Calculations on the reaction MoF6 → MoF5* + F* at a full inhibitor layer of aniline (bound by aniline → C6H6N* + ½ H2; 2.7 per nm²), less one molecule per cell, on bare W(110) (1.48 nm² cell, gas at 10 Pa) with transition-state theory on rev-vdW-DF2//r2SCAN+rVV10 (remark: not checked against measurements; an unconfirmed saddle; with estimated vibrations) yield an Arrhenius activation energy at 400 °C, relative to the adsorbed state of 0.16 eV, a common logarithm of the forward reaction rate coefficient (per second, from the adsorbed state) at 400 °C of 12.0, a log10(k_−1/s⁻¹) for the reverse step at 400 °C of 11.0 and a log₁₀ of the forward reaction rate per surface site (s⁻¹) at 400 °C, back reaction ignored of 4.1.
With transition-state theory on r2SCAN+rVV10, we obtain for the reaction Ru(dmbd)(CO)3 → Ru(dmbd)(CO)2* + CO (Ru(dmbd)(CO)3 = tricarbonyl(2,3-dimethylbutadiene)ruthenium) on β-Si₃N₄(0001) surface terminated with 6.0 Si-H and 6.0 NH groups per nm² (surface cell area 1.50 nm², p = 10 Pa) (remark: this method missed its lab check on sticking probabilities) an Arrhenius activation energy at 250 °C, relative to the adsorbed state of 2.33 eV, a log10 of the pre-exponential factor for the reaction from the adsorbed state in s⁻¹ at 250 °C of 14.3, a common logarithm of the forward reaction rate coefficient (per second, from the adsorbed state) at 250 °C of -8.1, a log10(k_−1/s⁻¹) for the reverse step at 250 °C of 8.6 and a decadic logarithm of the reaction probability per incident molecule at 250 °C of -21.2.
Calculations on the reaction O-H* + Ru(EtCp)2 → O-Ru(EtCp)* + EtCpH (Ru(EtCp)2 = bis(ethylcyclopentadienyl)ruthenium) at a full inhibitor layer of (tert-butyl)(dimethylamino)dimethylsilane (bound by SiMe2(tBu)(NMe2) + H* → SiC6H15* + C2H7N; 2.1 per nm²), less one molecule per cell, on amorphous SiO2 with 4.1 OH per nm² (1.45 nm² cell, gas at 10 Pa) with transition-state theory on HSE06-D3(BJ)//r2SCAN+rVV10 (remark: not checked against measurements; a higher saddle may lie on the way; an unconfirmed saddle; one patch of a glass that a learned potential made; the slab has a lower form; with estimated vibrations) yield an Arrhenius activation energy at 250 °C, relative to the adsorbed state of 2.77 eV, a common logarithm of the forward reaction rate coefficient (per second, from the adsorbed state) at 250 °C of -15.6, a log10(k_−1/s⁻¹) for the reverse step at 250 °C of 8.9 and a decadic logarithm of the reaction probability per incident molecule at 250 °C of -25.5.
With transition-state theory on r2SCAN+rVV10, we obtain for the reaction Ru(EtCp)2 → C14H17Ru* + H* (by C-H scission, and then H2O leaves to the gas; Ru(EtCp)2 = bis(ethylcyclopentadienyl)ruthenium) at a full inhibitor layer of pyridine (bound by pyridine → pyridine*; 1.9 per nm²) on native-oxide model for ruthenium consisting of a disordered RuO₂ layer on Ru(0001) with 3.8 OH per square nanometre (surface cell area 1.57 nm², p = 10 Pa) (remark: not checked against measurements; one patch of a glass that a learned potential made; the reference layer relaxed to a lower form; with estimated vibrations) an Arrhenius activation energy at 250 °C, relative to the adsorbed state of 0.94 eV, a log10 of the pre-exponential factor for the reaction from the adsorbed state in s⁻¹ at 250 °C of 13.5, a common logarithm of the forward reaction rate coefficient (per second, from the adsorbed state) at 250 °C of 4.5, a log10(k_−1/s⁻¹) for the reverse step at 250 °C of 9.4, an activation energy from the local Arrhenius slope for gaseous product desorption at 250 °C of 0.79 eV and a log₁₀ of the Arrhenius prefactor for desorption of the gaseous reaction product, in s⁻¹, at 250 °C of 13.3.
Calculations on the reaction Ru(acac)2(CO)2 → Ru(acac)2(CO)* + CO* (Ru(acac)2(CO)2 = bis(acetylacetonato)dicarbonylruthenium) at a full inhibitor layer of acetylacetone (enol) (bound by Hacac → C5H7O2* + ½ H2; 2.5 per nm²), less one molecule per cell, on clean Ru(0001) (surface cell area 1.57 nm², p = 10 Pa) with transition-state theory on rev-vdW-DF2//r2SCAN+rVV10 (remark: not checked against measurements; with estimated vibrations) yield an Arrhenius activation energy at 250 °C, relative to the adsorbed state of 0.43 eV, a common logarithm of the forward reaction rate coefficient (per second, from the adsorbed state) at 250 °C of 9.0, a log10(k_−1/s⁻¹) for the reverse step at 250 °C of 11.0 and a log₁₀ of the forward reaction rate per surface site (s⁻¹) at 250 °C, back reaction ignored of 4.1.
With transition-state theory on rev-vdW-DF2//r2SCAN+rVV10, we obtain for the reaction BuSH → SBu* + H* (by S-H scission; BuSH = butanethiol) on pristine NiAl(110) (surface cell area 0.92 nm², p = 10 Pa) (remark: this method missed its lab check on sticking probabilities; an unconfirmed saddle; with estimated vibrations) an Arrhenius activation energy at 250 °C, relative to the adsorbed state of 0.22 eV, a common logarithm of the forward reaction rate coefficient (per second, from the adsorbed state) at 250 °C of 10.8, a log10(k_−1/s⁻¹) for the reverse step at 250 °C of 2.8 and a decadic logarithm of the reaction probability per incident molecule at 250 °C of -0.2.
Calculations on the reaction [C5H7O2]* + Ru(PhEt)(Et-chd) → [C5H7O2]Ru(PhEt)* + Et-chd (Ru(PhEt)(Et-chd) = (1-ethyl-1,4-cyclohexadiene)(ethylbenzene)ruthenium) at a full inhibitor layer of acetylacetone (enol) (bound by Hacac → C5H7O2* + ½ H2; 2.7 per nm²), less one molecule per cell, on bare Cu(111) (1.48 nm² cell, gas at 10 Pa) with transition-state theory on optB88-vdW//r2SCAN+rVV10 (remark: not checked against measurements; from a constrained structure, not a true saddle; the constraint may raise the top; the true top may be higher; with estimated vibrations) yield an Arrhenius activation energy at 250 °C, relative to the adsorbed state of 1.56 eV, a common logarithm of the forward reaction rate coefficient (per second, from the adsorbed state) at 250 °C of 0.9 and a decadic logarithm of the reaction probability per incident molecule at 250 °C of -6.1.
Calculations on the reaction HfCl4 → HfCl3* + Cl* at a full inhibitor layer of (dimethylamino)trimethylsilane (bound by SiMe3(NMe2) → SiC5H14N* + ½ H2; 1.9 per nm²), less one molecule per cell, on bare cubic TaN(100), distorted (1.54 nm² cell, gas at 10 Pa) with transition-state theory on r2SCAN+rVV10 (remark: not checked against measurements; its electronic state is in doubt; the ideal slab's distortion is peculiar to this cell; with estimated vibrations) yield an Arrhenius activation energy at 250 °C, relative to the adsorbed state of 0.55 eV, a log10 of the pre-exponential factor for the reaction from the adsorbed state in s⁻¹ at 250 °C of 13.1, a common logarithm of the forward reaction rate coefficient (per second, from the adsorbed state) at 250 °C of 7.8, a log10(k_−1/s⁻¹) for the reverse step at 250 °C of 8.4 and a log₁₀ of the forward reaction rate per surface site (s⁻¹) at 250 °C, back reaction ignored of 4.1.